Relaxed structures from a DFT study of In on Ga's site next to a vacancy of N in GaN (P63mc)

They can include metastable forms and reference structures, such as a clean host or a free molecule. Learned potentials proposed many of the starting structures, and made any amorphous part.

A periodic cell (Ga149InN149, charge +2, net moment 1 μB), relaxed in r2SCAN:
299
Lattice="15.919 0 0 -7.9595 13.7863 0 0 0 15.5531" pbc="T T T"
Ga 6.413 1.847 0.009
Ga 9.551 1.844 0.002
Ga 12.688 1.847 0.009
Ga -1.62 4.624 0.009
Ga 1.591 4.608 0.023
Ga 4.802 4.624 0.009
Ga 7.967 4.603 0.002
Ga 11.135 4.603 0.002
Ga -3.186 7.353 0.001
Ga 0.002 7.355 0.003
Ga 3.18 7.355 0.003
Ga 6.369 7.353 0.001
Ga 9.551 7.357 -0.001
Ga -4.765 10.093 0.001
Ga -1.583 10.103 -0.002
Ga 1.591 10.106 0
Ga 4.765 10.103 -0.002
Ga 7.947 10.093 0.001
Ga -3.13 12.844 0.011
Ga 6.312 12.844 0.011
Ga 0.016 12.861 0.004
Ga 3.166 12.861 0.004
Ga -0.21 1.947 0.095
Ga 3.393 1.947 0.095
N 9.551 7.359 1.95
N -0.003 1.844 1.976
N 3.185 1.844 1.976
N 6.366 1.839 1.955
N 9.551 1.841 1.951
N 12.736 1.839 1.955
N -1.592 4.596 1.955
N 1.591 4.596 1.964
N 4.774 4.596 1.955
N 7.959 4.598 1.952
N 11.143 4.598 1.952
N -3.185 7.355 1.951
N -0.001 7.352 1.953
N 3.183 7.352 1.953
N 6.368 7.355 1.951
N -4.777 10.121 1.95
N -1.592 10.11 1.95
N 1.591 10.11 1.951
N 4.774 10.11 1.95
N 7.96 10.121 1.95
N -3.179 12.868 1.956
N 0.002 12.869 1.954
N 3.181 12.869 1.954
N 6.362 12.868 1.956
N -6.368 12.898 2.068
Ga 4.801 0.903 2.624
Ga 7.966 0.917 2.599
Ga 11.135 0.917 2.599
Ga 14.301 0.903 2.624
Ga -0.003 3.709 2.626
Ga 3.186 3.709 2.626
Ga 6.373 3.681 2.601
Ga 9.551 3.68 2.596
Ga 12.728 3.681 2.601
Ga -1.595 6.444 2.598
Ga 1.591 6.448 2.601
Ga 4.778 6.444 2.598
Ga 7.961 6.438 2.593
Ga 11.141 6.438 2.593
Ga -3.183 9.193 2.593
Ga 0.001 9.192 2.594
Ga 3.182 9.192 2.594
Ga 6.365 9.193 2.593
Ga 9.551 9.195 2.594
Ga -4.759 11.944 2.621
Ga -1.58 11.942 2.599
Ga 1.591 11.945 2.597
Ga 4.763 11.942 2.599
Ga 7.941 11.944 2.621
Ga 1.591 0.941 2.659
N 7.959 0.92 4.546
N 11.142 0.92 4.546
N 6.367 3.678 4.548
N 9.551 3.678 4.545
N 12.734 3.678 4.548
N -1.593 6.435 4.546
N 1.591 6.435 4.549
N 4.775 6.435 4.546
N 7.959 6.435 4.543
N 11.143 6.435 4.543
N -3.185 9.193 4.543
N 0 9.191 4.544
N 3.183 9.191 4.544
N 6.367 9.193 4.543
N 9.551 9.194 4.544
N -1.591 11.949 4.547
N 1.591 11.948 4.546
N 4.774 11.949 4.547
N 1.591 0.938 4.585
N 4.774 0.922 4.56
N 14.327 0.922 4.56
N -0.002 3.68 4.562
N 3.185 3.68 4.562
N -4.772 11.951 4.565
N 7.955 11.951 4.565
Ga -0.008 1.847 5.213
Ga 3.191 1.847 5.213
Ga 6.376 1.843 5.192
Ga 9.551 1.841 5.187
Ga 12.726 1.843 5.192
Ga -1.601 4.603 5.193
Ga 1.591 4.605 5.199
Ga 4.784 4.603 5.193
Ga 7.962 4.599 5.186
Ga 11.14 4.599 5.186
Ga -3.187 7.354 5.184
Ga -0.002 7.356 5.188
Ga 3.184 7.356 5.188
Ga 6.369 7.354 5.184
Ga 9.551 7.353 5.183
Ga -4.775 10.104 5.19
Ga -1.591 10.108 5.185
Ga 1.591 10.11 5.185
Ga 4.774 10.108 5.185
Ga 7.958 10.104 5.19
Ga -6.368 12.867 5.197
Ga -3.177 12.864 5.198
Ga 0.003 12.867 5.187
Ga 3.18 12.867 5.187
Ga 6.359 12.864 5.198
N 6.371 1.841 7.14
N 9.551 1.84 7.138
N 12.731 1.841 7.14
N -1.595 4.597 7.143
N 1.591 4.597 7.147
N 4.778 4.597 7.143
N 7.959 4.596 7.138
N 11.142 4.596 7.138
N -3.185 7.352 7.136
N -0.001 7.352 7.139
N 3.183 7.352 7.139
N 6.367 7.352 7.136
N 9.551 7.351 7.134
N -4.775 10.107 7.14
N -1.591 10.108 7.135
N 1.591 10.109 7.136
N 4.774 10.108 7.135
N 7.958 10.107 7.14
N -3.18 12.867 7.146
N 0.001 12.868 7.137
N 3.182 12.868 7.137
N 6.363 12.867 7.146
N -0.002 1.84 7.162
N 3.185 1.84 7.162
N -6.368 12.868 7.153
Ga 1.591 0.918 7.782
Ga 4.787 0.918 7.774
Ga 7.963 0.918 7.776
Ga 11.138 0.918 7.776
Ga 14.314 0.918 7.774
Ga -0.004 3.687 7.778
Ga 3.187 3.687 7.778
Ga 6.372 3.679 7.778
Ga 9.551 3.678 7.776
Ga 12.73 3.679 7.778
Ga -1.594 6.437 7.777
Ga 1.591 6.44 7.779
Ga 4.776 6.437 7.777
Ga 7.96 6.434 7.774
Ga 11.142 6.434 7.774
Ga -3.18 9.187 7.773
Ga 0.001 9.191 7.775
Ga 3.182 9.191 7.775
Ga 6.363 9.187 7.773
Ga 9.551 9.185 7.772
Ga -4.77 11.941 7.77
Ga -1.584 11.943 7.774
Ga 1.591 11.946 7.774
Ga 4.767 11.943 7.774
Ga 7.952 11.941 7.77
N 4.786 0.918 9.73
N 7.961 0.918 9.729
N 11.14 0.918 9.729
N 14.315 0.918 9.73
N -0.002 3.684 9.736
N 3.185 3.684 9.736
N 6.368 3.677 9.733
N 9.551 3.676 9.73
N 12.733 3.677 9.733
N -1.592 6.433 9.731
N 1.591 6.432 9.733
N 4.774 6.433 9.731
N 7.959 6.433 9.728
N 11.143 6.433 9.728
N -3.179 9.186 9.725
N 0.001 9.188 9.728
N 3.182 9.188 9.728
N 6.361 9.186 9.725
N 9.551 9.186 9.724
N -4.767 11.94 9.73
N -1.586 11.943 9.726
N 1.591 11.945 9.726
N 4.769 11.943 9.726
N 7.95 11.94 9.73
N 1.591 0.915 9.767
Ga -0.03 1.851 10.323
Ga 3.212 1.851 10.323
Ga -6.368 12.828 10.321
Ga 6.381 1.841 10.366
Ga 9.551 1.84 10.364
Ga 12.721 1.841 10.366
Ga -1.601 4.602 10.367
Ga 1.591 4.603 10.367
Ga 4.784 4.602 10.367
Ga 7.962 4.598 10.366
Ga 11.139 4.598 10.366
Ga -3.185 7.35 10.364
Ga 6.368 7.35 10.364
Ga 9.551 7.348 10.365
Ga -0.001 7.354 10.367
Ga 3.183 7.354 10.367
Ga -4.772 10.091 10.355
Ga -1.589 10.105 10.364
Ga 1.591 10.108 10.365
Ga 4.771 10.105 10.364
Ga 7.954 10.091 10.355
Ga -3.169 12.862 10.353
Ga 0.005 12.865 10.363
Ga 3.178 12.865 10.363
Ga 6.352 12.862 10.353
N -0.015 1.839 12.326
N 3.198 1.839 12.326
N 6.369 1.839 12.324
N 9.551 1.84 12.32
N 12.732 1.839 12.324
N -1.592 4.59 12.326
N 1.591 4.589 12.328
N 4.774 4.59 12.326
N 7.959 4.595 12.322
N 11.143 4.595 12.322
N -3.183 7.347 12.319
N 0.001 7.348 12.322
N 3.182 7.348 12.322
N 6.366 7.347 12.319
N 9.551 7.351 12.32
N -4.773 10.093 12.307
N -1.591 10.106 12.319
N 1.591 10.107 12.319
N 4.773 10.106 12.319
N 7.955 10.093 12.307
N -6.368 12.832 12.334
N -3.168 12.869 12.306
N 0.004 12.867 12.317
N 3.178 12.867 12.317
N 6.35 12.869 12.306
Ga 1.591 0.908 12.621
Ga 4.799 0.905 12.946
Ga 14.303 0.905 12.946
Ga -4.728 11.916 12.926
Ga 7.911 11.916 12.926
Ga 7.967 0.915 12.953
Ga 11.135 0.915 12.953
Ga -0.003 3.69 12.951
Ga 3.185 3.69 12.951
Ga 6.374 3.678 12.958
Ga 9.551 3.677 12.958
Ga 12.728 3.678 12.958
Ga -1.592 6.436 12.955
Ga 1.591 6.439 12.96
Ga 4.775 6.436 12.955
Ga 7.96 6.433 12.958
Ga 11.142 6.433 12.958
Ga -3.177 9.181 12.955
Ga 0.002 9.188 12.957
Ga 3.18 9.188 12.957
Ga 6.36 9.181 12.955
Ga 9.551 9.185 12.954
Ga -1.575 11.94 12.954
Ga 1.591 11.943 12.956
Ga 4.757 11.94 12.954
N 4.786 0.907 14.91
N 7.966 0.914 14.909
N 11.136 0.914 14.909
N 14.316 0.907 14.91
N 0.008 3.67 14.913
N 3.175 3.67 14.913
N 6.367 3.676 14.916
N 9.551 3.677 14.912
N 12.735 3.676 14.916
N -1.588 6.434 14.91
N 1.591 6.422 14.916
N 4.771 6.434 14.91
N 7.959 6.437 14.912
N 11.143 6.437 14.912
N -3.176 9.185 14.91
N 0.004 9.184 14.911
N 3.179 9.184 14.911
N 6.358 9.185 14.91
N 9.551 9.203 14.91
N -4.67 11.919 14.862
N -1.562 11.942 14.908
N 1.591 11.942 14.909
N 4.745 11.942 14.908
N 7.852 11.919 14.862
In -6.368 12.988 15.504

A periodic cell (Ga149InN149, charge +1), relaxed in r2SCAN:
299
Lattice="15.919 0 0 -7.9595 13.7863 0 0 0 15.5531" pbc="T T T"
Ga 6.388 1.844 0.007
Ga 9.551 1.842 0.002
Ga 12.714 1.844 0.007
Ga -0.081 1.873 0.044
Ga 3.264 1.873 0.044
Ga -1.605 4.602 0.007
Ga 1.591 4.6 0.015
Ga 4.787 4.602 0.007
Ga 7.963 4.601 0.002
Ga 11.138 4.601 0.002
Ga -3.186 7.354 0
Ga 0.001 7.352 0.002
Ga 3.182 7.352 0.002
Ga 6.368 7.354 0
Ga 9.551 7.361 -0.002
Ga 1.591 10.107 0
Ga -3.146 12.848 0.002
Ga 6.328 12.848 0.002
Ga 0.011 12.864 0.003
Ga 3.171 12.864 0.003
N 0.003 1.841 1.967
N 3.18 1.841 1.967
N 6.366 1.84 1.955
N 9.551 1.841 1.953
N 12.736 1.84 1.955
N -1.592 4.596 1.955
N 1.591 4.596 1.96
N 4.774 4.596 1.955
N 7.959 4.598 1.953
N 11.143 4.598 1.953
N -3.185 7.355 1.952
N -0.001 7.352 1.954
N 3.183 7.352 1.954
N 6.367 7.355 1.952
N 9.551 7.359 1.951
N -4.778 10.121 1.95
N -1.592 10.111 1.951
N 1.591 10.11 1.952
N 4.774 10.111 1.951
N 7.96 10.121 1.95
N -6.368 12.902 2.037
N -3.18 12.869 1.952
N 0.001 12.869 1.954
N 3.181 12.869 1.954
N 6.362 12.869 1.952
Ga 4.788 0.911 2.606
Ga 7.963 0.919 2.596
Ga 11.139 0.919 2.596
Ga 14.314 0.911 2.606
Ga -0.002 3.694 2.61
Ga 3.185 3.694 2.61
Ga 6.371 3.68 2.598
Ga 9.551 3.679 2.594
Ga 12.731 3.68 2.598
Ga -1.595 6.44 2.595
Ga 1.591 6.442 2.598
Ga 4.777 6.44 2.595
Ga 7.96 6.438 2.592
Ga 11.141 6.438 2.592
Ga -3.186 9.196 2.59
Ga -0.001 9.192 2.593
Ga 3.183 9.192 2.593
Ga 6.369 9.196 2.59
Ga 9.551 9.198 2.59
Ga -1.587 11.946 2.596
Ga 1.591 11.947 2.595
Ga 4.77 11.946 2.596
Ga -4.775 11.954 2.6
Ga 7.957 11.954 2.6
Ga 1.591 0.934 2.657
N 7.959 0.92 4.546
N 11.143 0.92 4.546
N 6.367 3.678 4.548
N 9.551 3.678 4.546
N 12.734 3.678 4.548
N -1.593 6.435 4.546
N 1.591 6.434 4.549
N 4.775 6.435 4.546
N 7.959 6.435 4.544
N 11.142 6.435 4.544
N -3.185 9.192 4.543
N 0 9.191 4.544
N 3.183 9.191 4.544
N 6.367 9.192 4.543
N 9.551 9.194 4.543
N -1.592 11.95 4.546
N 1.591 11.948 4.546
N 4.774 11.95 4.546
N 1.591 0.936 4.587
N 4.774 0.922 4.552
N 14.328 0.922 4.552
N -0.002 3.679 4.555
N 3.184 3.679 4.555
N -4.773 11.951 4.554
N 7.956 11.951 4.554
Ga -0.008 1.846 5.206
Ga 3.191 1.846 5.206
Ga 6.371 1.841 5.188
Ga 9.551 1.841 5.186
Ga 12.73 1.841 5.188
Ga -1.597 4.601 5.19
Ga 1.591 4.6 5.194
Ga 4.78 4.601 5.19
Ga 7.961 4.599 5.185
Ga 11.141 4.599 5.185
Ga -3.186 7.355 5.183
Ga -0.002 7.355 5.186
Ga 3.184 7.355 5.186
Ga 6.368 7.355 5.183
Ga 9.551 7.355 5.182
Ga -4.776 10.11 5.184
Ga -1.592 10.109 5.183
Ga 1.591 10.11 5.184
Ga 4.775 10.109 5.183
Ga 7.958 10.11 5.184
Ga -6.368 12.866 5.19
Ga -3.182 12.866 5.19
Ga 0.001 12.868 5.185
Ga 3.182 12.868 5.185
Ga 6.364 12.866 5.19
N 6.369 1.84 7.14
N 9.551 1.839 7.138
N 12.733 1.84 7.14
N -1.593 4.596 7.142
N 1.591 4.595 7.145
N 4.776 4.596 7.142
N 7.959 4.596 7.138
N 11.143 4.596 7.138
N -3.184 7.352 7.136
N -0.001 7.352 7.139
N 3.183 7.352 7.139
N 6.367 7.352 7.136
N 9.551 7.352 7.135
N -4.775 10.109 7.137
N -1.592 10.109 7.135
N 1.591 10.109 7.137
N 4.774 10.109 7.135
N 7.958 10.109 7.137
N -6.368 12.867 7.146
N -3.182 12.868 7.143
N 0 12.868 7.137
N 3.182 12.868 7.137
N 6.365 12.868 7.143
N -0.003 1.84 7.156
N 3.186 1.84 7.156
Ga 1.591 0.918 7.778
Ga 4.782 0.919 7.777
Ga 7.961 0.919 7.776
Ga 11.14 0.919 7.776
Ga 14.319 0.919 7.777
Ga -0.003 3.682 7.781
Ga 3.185 3.682 7.781
Ga 6.37 3.678 7.778
Ga 9.551 3.677 7.776
Ga 12.732 3.678 7.778
Ga -1.594 6.436 7.777
Ga 1.591 6.437 7.778
Ga 4.776 6.436 7.777
Ga 7.959 6.434 7.775
Ga 11.142 6.434 7.775
Ga -3.182 9.189 7.773
Ga 0 9.191 7.775
Ga 3.183 9.191 7.775
Ga 6.365 9.189 7.773
Ga 9.551 9.188 7.771
Ga -4.773 11.944 7.772
Ga -1.588 11.945 7.774
Ga 1.591 11.947 7.774
Ga 4.771 11.945 7.773
Ga 7.956 11.944 7.772
N 1.591 0.915 9.747
N 4.78 0.919 9.733
N 7.96 0.918 9.73
N 11.142 0.918 9.73
N 14.322 0.919 9.733
N -0.001 3.677 9.739
N 3.183 3.677 9.739
N 6.367 3.676 9.732
N 9.551 3.676 9.73
N 12.734 3.676 9.732
N -1.592 6.432 9.731
N 1.591 6.432 9.732
N 4.774 6.432 9.731
N 7.959 6.433 9.729
N 11.143 6.433 9.729
N -3.181 9.187 9.725
N 0 9.188 9.729
N 3.182 9.188 9.729
N 6.363 9.187 9.725
N 9.551 9.187 9.724
N -4.772 11.944 9.73
N -1.588 11.944 9.726
N 1.591 11.946 9.727
N 4.77 11.944 9.726
N 7.954 11.944 9.73
Ga -0.012 1.841 10.347
Ga 3.194 1.841 10.347
Ga -6.368 12.847 10.344
Ga 6.374 1.84 10.368
Ga 9.551 1.839 10.367
Ga 12.727 1.84 10.368
Ga -1.597 4.598 10.369
Ga 1.591 4.599 10.37
Ga 4.78 4.598 10.369
Ga 7.961 4.597 10.368
Ga 11.141 4.597 10.368
Ga -3.185 7.351 10.367
Ga -0.001 7.353 10.368
Ga 3.183 7.353 10.368
Ga 6.367 7.351 10.367
Ga 9.551 7.35 10.366
Ga -4.774 10.098 10.358
Ga -1.591 10.106 10.366
Ga 1.591 10.108 10.366
Ga 4.773 10.106 10.366
Ga 7.956 10.098 10.358
Ga -3.175 12.863 10.358
Ga 0.003 12.865 10.365
Ga 3.18 12.865 10.365
Ga 6.357 12.863 10.358
N -0.005 1.834 12.333
N 3.187 1.834 12.333
N 6.368 1.838 12.324
N 9.551 1.839 12.321
N 12.734 1.838 12.324
N -1.591 4.59 12.327
N 1.591 4.59 12.327
N 4.773 4.59 12.327
N 7.958 4.595 12.322
N 11.143 4.595 12.322
N -3.183 7.348 12.321
N 0 7.348 12.322
N 3.182 7.348 12.322
N 6.365 7.348 12.321
N 9.551 7.351 12.32
N -4.774 10.096 12.308
N -1.591 10.106 12.32
N 1.591 10.107 12.32
N 4.774 10.106 12.32
N 7.956 10.096 12.308
N -6.368 12.843 12.329
N -3.171 12.868 12.308
N 0.003 12.868 12.318
N 3.179 12.868 12.318
N 6.353 12.868 12.308
Ga 1.591 0.908 12.802
Ga -4.74 11.923 12.94
Ga 7.923 11.923 12.94
Ga 4.792 0.907 12.955
Ga 7.964 0.916 12.957
Ga 11.138 0.916 12.957
Ga 14.31 0.907 12.955
Ga -0.001 3.683 12.957
Ga 3.183 3.683 12.957
Ga 6.371 3.677 12.961
Ga 9.551 3.677 12.96
Ga 12.73 3.677 12.961
Ga -1.592 6.433 12.959
Ga 1.591 6.436 12.961
Ga 4.775 6.433 12.959
Ga 7.96 6.434 12.96
Ga 11.142 6.434 12.96
Ga -3.181 9.184 12.96
Ga 0.001 9.188 12.959
Ga 3.182 9.188 12.959
Ga 6.363 9.184 12.96
Ga 9.551 9.188 12.957
Ga -1.58 11.942 12.956
Ga 1.591 11.945 12.958
Ga 4.763 11.942 12.956
N 4.778 0.913 14.913
N 7.961 0.917 14.913
N 11.141 0.917 14.913
N 14.323 0.913 14.913
N 0.01 3.659 14.916
N 3.172 3.659 14.916
N 6.367 3.676 14.916
N 9.551 3.678 14.914
N 12.735 3.676 14.916
N -1.589 6.428 14.914
N 1.591 6.423 14.916
N 4.771 6.428 14.914
N 7.959 6.436 14.913
N 11.142 6.436 14.913
N -3.183 9.189 14.913
N 0.002 9.184 14.912
N 3.18 9.184 14.912
N 6.365 9.189 14.913
N 9.551 9.202 14.91
N -4.699 11.936 14.873
N -1.566 11.943 14.909
N 1.591 11.944 14.911
N 4.749 11.943 14.909
N 7.881 11.936 14.873
In -6.368 13.164 15.446
Ga -4.777 10.12 15.551
Ga -1.588 10.105 15.551
Ga 4.771 10.105 15.551
Ga 7.959 10.12 15.551

A periodic cell (Ga149InN149, net moment 1 μB), relaxed in r2SCAN:
299
Lattice="15.919 0 0 -7.9595 13.7863 0 0 0 15.5531" pbc="T T T"
Ga 6.35 1.843 0.006
Ga 9.551 1.842 0.001
Ga 12.752 1.843 0.006
Ga -1.595 4.6 0.006
Ga 1.591 4.612 0.012
Ga 4.778 4.6 0.006
Ga 7.959 4.597 0.002
Ga 11.142 4.597 0.002
Ga -3.185 7.354 -0.001
Ga -0.001 7.359 0.002
Ga 3.184 7.359 0.002
Ga 6.367 7.354 -0.001
Ga 1.591 10.115 -0.001
Ga 0.006 12.871 0.002
Ga 3.177 12.871 0.002
Ga 0.046 1.887 0.084
Ga 3.136 1.887 0.084
N 9.551 7.36 1.948
N -4.779 10.125 1.944
N -1.593 10.116 1.948
N 4.775 10.116 1.948
N 7.961 10.125 1.944
N -3.18 12.876 1.949
N 6.362 12.876 1.949
N 6.368 1.844 1.957
N 9.551 1.843 1.953
N 12.734 1.844 1.957
N -0.014 1.862 2.024
N 3.197 1.862 2.024
N -1.594 4.605 1.958
N 1.591 4.607 1.965
N 4.776 4.605 1.958
N 7.959 4.6 1.954
N 11.143 4.6 1.954
N -3.187 7.36 1.952
N -0.002 7.359 1.955
N 3.184 7.359 1.955
N 6.369 7.36 1.952
N 1.591 10.115 1.952
N -6.368 12.918 2
N 0.001 12.873 1.954
N 3.181 12.873 1.954
Ga 4.787 0.919 2.611
Ga 7.961 0.923 2.593
Ga 11.141 0.923 2.593
Ga 14.314 0.919 2.611
Ga -0.004 3.705 2.624
Ga 3.187 3.705 2.624
Ga 6.367 3.682 2.597
Ga 9.551 3.681 2.594
Ga 12.734 3.682 2.597
Ga -1.596 6.445 2.594
Ga 1.591 6.447 2.599
Ga 4.779 6.445 2.594
Ga 7.96 6.44 2.59
Ga 11.141 6.44 2.59
Ga -3.189 9.202 2.584
Ga -0.002 9.198 2.591
Ga 3.185 9.198 2.591
Ga 6.371 9.202 2.584
Ga 9.551 9.202 2.581
Ga -4.785 11.968 2.58
Ga -1.592 11.952 2.59
Ga 1.591 11.952 2.594
Ga 4.775 11.952 2.59
Ga 7.968 11.968 2.58
Ga 1.591 0.945 2.65
N 7.96 0.923 4.546
N 11.142 0.923 4.546
N 6.367 3.68 4.55
N 9.551 3.679 4.547
N 12.735 3.68 4.55
N -1.593 6.439 4.547
N 4.776 6.439 4.547
N 7.959 6.436 4.543
N 11.143 6.436 4.543
N -3.184 9.194 4.538
N 0 9.195 4.544
N 3.183 9.195 4.544
N 6.366 9.194 4.538
N 9.551 9.193 4.535
N -4.774 11.953 4.541
N -1.59 11.951 4.543
N 1.591 11.951 4.546
N 4.773 11.951 4.543
N 7.956 11.953 4.541
N 1.591 0.935 4.59
N 4.78 0.922 4.56
N 14.321 0.922 4.56
N -0.002 3.691 4.569
N 3.184 3.691 4.569
N 1.591 6.441 4.551
Ga -0.008 1.848 5.199
Ga 3.191 1.848 5.199
Ga 6.372 1.842 5.191
Ga 9.551 1.841 5.187
Ga 12.73 1.842 5.191
Ga -1.598 4.604 5.195
Ga 1.591 4.607 5.203
Ga 4.781 4.604 5.195
Ga 7.96 4.599 5.186
Ga 11.142 4.599 5.186
Ga -3.186 7.358 5.181
Ga -0.002 7.358 5.187
Ga 3.184 7.358 5.187
Ga 6.369 7.358 5.181
Ga 9.551 7.356 5.179
Ga -4.776 10.113 5.172
Ga -1.593 10.113 5.18
Ga 1.591 10.113 5.184
Ga 4.775 10.113 5.18
Ga 7.959 10.113 5.172
Ga -6.368 12.868 5.181
Ga -3.182 12.867 5.183
Ga 0 12.87 5.184
Ga 3.183 12.87 5.184
Ga 6.365 12.867 5.183
N -0.005 1.841 7.148
N 3.187 1.841 7.148
N 6.37 1.84 7.142
N 9.551 1.838 7.14
N 12.732 1.84 7.142
N -1.595 4.596 7.146
N 4.777 4.596 7.146
N 7.959 4.594 7.139
N 11.143 4.594 7.139
N -3.184 7.35 7.134
N 6.366 7.35 7.134
N 9.551 7.349 7.132
N -0.001 7.353 7.14
N 3.183 7.353 7.14
N -4.775 10.102 7.124
N -1.591 10.109 7.133
N 1.591 10.11 7.137
N 4.774 10.109 7.133
N 7.957 10.102 7.124
N -6.368 12.861 7.135
N -3.179 12.868 7.133
N 0.001 12.869 7.137
N 3.182 12.869 7.137
N 6.362 12.868 7.133
N 1.591 4.598 7.151
Ga 1.591 0.916 7.767
Ga 4.779 0.918 7.776
Ga 7.96 0.919 7.78
Ga 11.142 0.919 7.78
Ga 14.323 0.918 7.776
Ga -0.002 3.678 7.784
Ga 3.184 3.678 7.784
Ga 6.369 3.676 7.783
Ga 9.551 3.676 7.779
Ga 12.733 3.676 7.783
Ga -1.593 6.434 7.78
Ga 1.591 6.437 7.783
Ga 4.775 6.434 7.78
Ga 7.959 6.433 7.775
Ga 11.143 6.433 7.775
Ga -3.182 9.188 7.769
Ga -0.001 9.191 7.776
Ga 3.183 9.191 7.776
Ga 6.365 9.188 7.769
Ga 9.551 9.187 7.764
Ga -4.769 11.94 7.757
Ga -1.59 11.946 7.773
Ga 1.591 11.948 7.775
Ga 4.772 11.946 7.773
Ga 7.952 11.94 7.757
N 1.591 0.903 9.72
N 4.776 0.916 9.727
N 7.958 0.918 9.734
N 11.144 0.918 9.734
N 14.326 0.916 9.727
N 0.002 3.67 9.736
N 3.181 3.67 9.736
N 6.366 3.672 9.736
N 9.551 3.674 9.733
N 12.736 3.672 9.736
N -1.589 6.427 9.733
N 1.591 6.431 9.735
N 4.772 6.427 9.733
N 7.957 6.428 9.728
N 11.144 6.428 9.728
N -3.177 9.18 9.721
N 0.001 9.188 9.729
N 3.182 9.188 9.729
N 6.36 9.18 9.721
N 9.551 9.182 9.715
N -4.758 11.93 9.702
N -1.587 11.943 9.725
N 1.591 11.946 9.728
N 4.769 11.943 9.725
N 7.941 11.93 9.702
Ga -6.368 12.828 10.306
Ga 0.003 1.827 10.359
Ga 3.179 1.827 10.359
Ga 6.364 1.833 10.376
Ga 9.551 1.836 10.373
Ga 12.738 1.833 10.376
Ga -1.59 4.589 10.373
Ga 1.591 4.593 10.372
Ga 4.773 4.589 10.373
Ga 7.958 4.592 10.371
Ga 11.143 4.592 10.371
Ga -3.182 7.346 10.368
Ga 6.365 7.346 10.368
Ga 9.551 7.347 10.365
Ga 0 7.351 10.371
Ga 3.183 7.351 10.371
Ga -4.773 10.095 10.351
Ga -1.592 10.106 10.365
Ga 1.591 10.109 10.368
Ga 4.774 10.106 10.365
Ga 7.955 10.095 10.351
Ga -3.18 12.863 10.355
Ga 0.001 12.865 10.368
Ga 3.182 12.865 10.368
Ga 6.362 12.863 10.355
N -6.368 12.765 12.232
N 0.016 1.821 12.319
N 3.167 1.821 12.319
N 6.356 1.831 12.332
N 9.551 1.835 12.327
N 12.746 1.831 12.332
N -1.584 4.583 12.328
N 1.591 4.592 12.326
N 4.766 4.583 12.328
N 7.956 4.588 12.325
N 11.146 4.588 12.325
N -3.178 7.339 12.321
N 0.001 7.35 12.324
N 3.182 7.35 12.324
N 6.361 7.339 12.321
N 9.551 7.341 12.318
N -4.767 10.076 12.299
N -1.592 10.107 12.319
N 1.591 10.109 12.321
N 4.774 10.107 12.319
N 7.95 10.076 12.299
N -3.175 12.868 12.305
N 0.002 12.867 12.32
N 3.181 12.867 12.32
N 6.358 12.868 12.305
Ga 1.591 0.815 12.901
Ga 9.551 9.182 12.949
Ga -4.753 11.913 12.918
Ga 7.935 11.913 12.918
Ga 4.756 0.912 12.969
Ga 7.955 0.917 12.962
Ga 11.147 0.917 12.962
Ga 14.345 0.913 12.969
Ga 0.009 3.659 12.959
Ga 3.174 3.659 12.959
Ga 6.363 3.671 12.964
Ga 9.551 3.673 12.962
Ga 12.739 3.671 12.964
Ga -1.587 6.425 12.962
Ga 1.591 6.431 12.963
Ga 4.77 6.425 12.962
Ga 7.957 6.428 12.96
Ga 11.144 6.428 12.96
Ga -3.179 9.177 12.958
Ga 0 9.19 12.96
Ga 3.183 9.19 12.96
Ga 6.362 9.177 12.958
Ga -1.59 11.947 12.956
Ga 1.591 11.948 12.96
Ga 4.772 11.947 12.956
N 4.719 0.937 14.932
N 7.948 0.925 14.917
N 11.154 0.925 14.917
N 14.383 0.937 14.932
N 0.009 3.682 14.916
N 3.173 3.682 14.916
N 6.363 3.678 14.918
N 9.551 3.678 14.916
N 12.739 3.678 14.918
N -1.589 6.433 14.916
N 1.591 6.44 14.917
N 4.771 6.433 14.916
N 7.958 6.434 14.913
N 11.143 6.434 14.913
N -3.181 9.187 14.911
N 0 9.194 14.913
N 3.182 9.194 14.913
N 6.364 9.187 14.911
N 9.551 9.196 14.903
N -4.695 11.924 14.857
N 7.877 11.924 14.857
N -1.574 11.955 14.909
N 1.591 11.953 14.913
N 4.756 11.955 14.909
In -6.368 13.197 15.366
Ga 9.551 7.359 15.547
Ga -4.778 10.124 15.542
Ga -1.594 10.115 15.547
Ga 4.776 10.115 15.547
Ga 7.961 10.124 15.542
Ga -3.165 12.866 15.547
Ga 6.348 12.866 15.547
